DFT results

r²SCAN+D3(BJ) predicts that C$_2$Cl$_4$N$_3$P (Cmcm) (at a pressure of 2 GPa) (remark: doubtful) has an electron effective mass m* of 3.05 m₀.
LAK predicts that InRhRuHf (P4/nmm) (remark: doubtful: it includes the strain energy of another functional's geometry) has an energy relative to the ordered F-43m structure of -10.58 meV/atom.